Computed values

| crystal | space group | method | remark | formation energy from the elements [eV atom⁻¹] | lab value |
|---|---|---|---|---|---|
| Zn$_3$SeTe$_2$ | #9 | DFT (PBEsol) | - | -0.48 | - |
| Pt$_2$FePd$_5$ | #139 | hybrid DFT (HSE06) | - | -0.23 | - |
| ordered AgGaS$_{0.5}$Se$_{1.5}$ | #5 | DFT (r2SCAN) | - | -0.57 | - |
| CaPdTe | #187 | PET-MAD-S 1.6 (machine-learned potential) | - | -1.21 | - |
| In$_3$P$_2$As | #115 | DFT (r2SCAN) | - | -0.38 | - |
| Rb$_2$Zn$_2$OSe$_2$ | #12 | DFT (r2SCAN) | - | -1.29 | - |
| Li$_2$SiF$_6$ | #162 | SCAN | - | -3.37 | Li2SiF6 (P321): formation enthalpy = -2880 kJ/mol (298.15 K) |
| NaClF$_6$ | #148 | DFT (PBEsol) | - | -1.20 | - |
| Ti$_3$Mo$_2$Ge$_3$C$_8$ | #156 | SCAN | doubtful: it includes the strain energy of another functional's geometry | 0.25 | - |
| ordered In$_{0.4}$Sc$_{0.4}$Al$_{0.2}$N | #160 | BEEF-vdW | - | -0.78 | - |
| Ca$_2$Pd$_3$Au | #166 | vdW-DF-C09 | - | -0.75 | - |
| Pt$_2$Fe$_5$Pd | #139 | DFT (r2SCAN) | - | -0.18 | - |
| Al$_2$Si$_2$O$_7$ | #12 | DFT (LDA) | doubtful: it includes the strain energy of another functional's geometry | -3.25 | Al2Si2O7 (metakaolinite): formation enthalpy = -3341 kJ/mol (298 K) |
| PCl3 | P63 | DFT (LDA) | - | -0.86 | - |
| CaCu2AgZn2 | P-3m1 | DFT (r2SCAN) | - | -0.12 | - |
| CsKPH | #156 | DFT (r2SCAN) | - | -0.40 | - |